SrYGaTe4 in Pnma | DFT-r2SCAN | volumetric mass density: 4.92 g/cm3 | energy above the convex hull of competing phases: 65 meV per atom | cohesive energy: 3.83 eV/atom
AgGaO2 (silver gallium oxide) in Pna21 | DFT-r2SCAN | total magnetic moment per atom: 0.00 Bohr magnetons per atom
Li2NiRh5B2 in P4/mbm | DFT-r2SCAN (remark: the magnetic order is undecided) | total magnetic moment per atom: 0.00 Bohr magnetons per atom
NaScGeS4 in C2/m | G₀W₀@r²SCAN, before the exciton | calculated G₀W₀ quasiparticle gap (excitonic effects neglected): 3.55 eV
GeTeS4 in P1 | r²SCAN+rVV10 | volume per atom: 27.3 Å3/atom
FrDy2AlO5 in R32 | DFT-r2SCAN | E_form: -3.31 eV/atom
In2GeSe in I-42d | r²SCAN+rVV10 | volume per atom: 29.2 Å3/atom
GdFe5Al4 in Pmmm, double counting: fixed, bands: r2scan, kelvin: 600 | r²SCAN+DMFT at 600 K with a fixed double counting, paramagnetic | DMFT gap in the paramagnetic phase: 0.0 eV | largest screened local moment along one axis from paramagnetic DMFT: 1.51 μ_B | maximum instantaneous local moment along a single axis (DMFT): 2.11 μ_B
Mn2NiAl3 in P-3m1 | DFT-r2SCAN | volumetric mass density: 5.27 g/cm3 | energy above the convex hull of competing phases: 58 meV per atom | cohesive energy: 4.03 eV/atom | density of states at the Fermi energy: 0.38 per eV per atom
rutile iron dioxide | revTPSS | total magnetic moment per atom: 0.00 Bohr magnetons per atom
Ca2Y2O5 in P-1 | DFT-r2SCAN | volumetric mass density: 4.07 g/cm3 | cohesive energy: 6.42 eV/atom
ZnCr5N4 in Cmcm | DFT-r2SCAN | volume per atom: 10.1 Å3/atom
Pd5Ag2Si3 in Cmc21, NM calculation | DFT-r2SCAN | E_form: -0.38 eV/atom
Pd3Si in Pnma, NM calculation | DFT-r2SCAN | volumetric mass density: 9.94 g/cm3 | cohesive energy: 4.85 eV/atom | density of states at the Fermi energy: 0.203 per eV per atom [experiment: Pd3Si (Fe3C type, Pnma): density = 10.12 g/cm³]
TiCr2Ir3 in Cmcm | DFT-r2SCAN | total magnetic moment per atom: 0.00 Bohr magnetons per atom
ordered AlAs0.5P0.5 in P-4m2, (112) face | DFT-r2SCAN | ionization energy: 5.76 eV
HfTi4Mn2 in R-3m, (02-27) face | DFT-r2SCAN | specific surface energy: 1.70 J/m2
FrRbPa2Te6 in Fm-3m | r²SCAN+rVV10 | E_form: -1.10 eV/atom
AuInHfF6 in P-1, no spin | DFT-r2SCAN | volumetric mass density: 7.49 g/cm3 | cohesive energy: 5.01 eV/atom | density of states at the Fermi energy: 0.033 per eV per atom
TiTaO4 in P-1 | r²SCAN+U | volumetric mass density: 6.16 g/cm3 | energy above the convex hull of competing phases: 28 meV per atom
YMnCoSi2 in I-4m2, double counting: fixed, kelvin: 600 | r²SCAN+DMFT at 600 K with a fixed double counting | magnetic-ion contribution to the states at the poorer edge of the DMFT gap (0 if there is no gap or a wide band sets it): 0.00 %
RbPoO3 in Pm-3m | DFT-r2SCAN | calculated Eg: 0.00 eV
CoGaSb2 in Pm | r²SCAN+rVV10 | volume per atom: 22.7 Å3/atom
Ag2BiIO6 in C2/m | r²SCAN+rVV10 | calculated Eg: 1.42 eV